Calculated properties

Compound & Symmetry & System & measured & Theory & Remark & Result \\
\hline
CdAuRbS$_{2}$ (001) surface & Pcca & 10.4 Å film & - & HSE06 & - & IP 4.04 eV \\
Sn$_{2}$Al$_{3}$CoY$_{3}$ & P$\bar{6}$2m & - & - & r²SCAN+rVV10 & - & mean atomic volume 21.1 Å³ per atom \\
Hf$_{6}$C$_{5}$ & R$\bar{3}$m & - & - & r2SCAN & - & cell length a 3.582 Å; length of lattice vector c 42.94 Å \\
Au$_{3}$V & Pm$\bar{3}$m & - & - & r2SCAN & - & spin polarization P close to the Fermi level 55.69 %; largest local spin magnetic moment μ$_{spin}$ 2.860 Bohr magnetons \\
AlPt$_{3}$Sc$_{2}$ & R$\bar{3}$m & - & - & PBEsol & - & mean density of states in a window of roughly ±0.4 eV centred on E$_{F}$ 0.568 states/eV per atom \\
Al2B5N7 & Cm & neutral Al vacancy, 70-atom cell & - & r2SCAN & - & total magnetic moment per cell 3 Bohr magnetons; largest local spin magnetic moment μ$_{spin}$ 0.494 Bohr magnetons \\
cesium lead iodide dibromide & Pmn2$_{1}$ & - & - & HSE06 & - & density ρ 4.878 g/cm3; average nearest-neighbour interatomic distance 3.190 Å; cell length a 4.707 Å; cell parameter along the b axis 10.36 Å; length of lattice vector c 17.50 Å; average distance from Br to the nearest atom 3.051 Å \\
Ga$_{7}$BAs$_{4}$Sb$_{4}$ & P1 & neutral Ga monovacancy (site 1 of 7), 32-atom cell, from the pure elements & - & HSE06 & doubtful: it includes the strain energy of another functional's geometry & formation energy E$_{f}$ 2.36 eV \\
Ba2SnGeO6 & P21 & - & - & r2SCAN & - & hole conductivity effective mass (directional harmonic mean) 3.638 m_0; mixing energy relative to BaGeO$_{3}$ and BaSnO$_{3}$ in the P212121 structure 17.91 meV atom⁻¹ \\
In2AsPS2 & Pm & - & - & LDA & doubtful: it includes the strain energy of another functional's geometry & mixing energy relative to InAsS and InPS in the P21/m structure -1.439 meV atom⁻¹ \\
Ni$_{5}$Ag$_{4}$ & C2/m & - & - & WC & - & net magnetization 0.30 μB per atom \\
tungsten mononitride (110) surface & Pm$\bar{3}$m & 12.5 Å film & WN (phase not stated): work function 5 eV & HSE06 & - & vacuum work function 3.47 eV \\
Au6AgIn2 & P42/mnm & (100) surface, 4.4 Å film & - & HSE06 & doubtful & mean density of states in a window of roughly ±0.2 eV centred on E$_{F}$ 0.177 states/eV per atom \\
LaAu2 & Imma & - & - & HSE06 & doubtful: it includes the strain energy of another functional's geometry & ΔH$_{f}$ -0.83 eV atom⁻¹ \\
TiTa$_{5}$Nb$_{6}$ & Immm & - & - & PBEsol & - & ΔH$_{f}$ 0.01 eV atom⁻¹ \\
Al$_{4}$Fe$_{5}$Si & P4/mmm & - & - & HISS & doubtful: the run may have ended in a false, metastable or unconverged electronic or spin state & net magnetization 0.32 μB per atom \\
Pd$_{3}$Se (110) surface & Cmcm & 4.5 Å film & - & HSE06 & doubtful: it includes the strain energy of another functional's geometry & surface energy 0.99 J/m² \\
IrV$_{11}$ (001) surface & Immm & 6.2 Å film & - & PBEsol & - & vacuum work function 4.85 eV \\
BaSrPdAg & C2 & - & - & PBEsol & - & mean density of states in a window of roughly ±0.4 eV centred on E$_{F}$ 0.518 states/eV per atom; shear modulus (VRH average) 15.98 GPa; polycrystalline Young's modulus (Hill) 41.35 GPa; polycrystalline Poisson's ratio ν (Hill average) 0.293; polycrystalline longitudinal elastic wave velocity v$_{l}$ 2.986 km/s; transverse wave speed c$_{T}$ in a polycrystalline solid 1.615 km/s \\
ZnCu$_{2}$SiS$_{2}$Te$_{2}$ & Fmm2 & S-site As, 1 in 8 & - & PET-OMat-S (machine-learned potential) & - & substitution energy E$_{sub}$ 0.93 eV \\
MnRuSe2 & P-4m2 & sheet, 4 layers & - & r²SCAN+D3(BJ) & doubtful & mean density of states in a window of roughly ±0.2 eV centred on E$_{F}$ 0.449 states/eV per atom; spin polarization P close to the Fermi level 19.13 %; largest local spin magnetic moment μ$_{spin}$ 3.401 Bohr magnetons \\
SnGe$_{13}$ & Imm2 & neutral Ge monovacancy (site 3 of 7), 28-atom cell & - & vdW-DF3-opt2 & doubtful: a label or description may not fit the structure that was computed & mean density of states in a window of roughly ±0.4 eV centred on E$_{F}$ 0.233 states/eV per atom \\
ZnAgPd$_{3}$ (001) surface & C2/m & 21.1 Å film & - & r2SCAN & - & mean density of states in a window of roughly ±0.2 eV centred on E$_{F}$ 0.363 states/eV per atom \\
TiPt2Cu & P4/mmm & - & - & optB88-vdW & - & mean density of states in a window of roughly ±0.2 eV centred on E$_{F}$ 0.394 states/eV per atom; average band velocity magnitude at E$_{F}$ 4.936 10⁵ m/s \\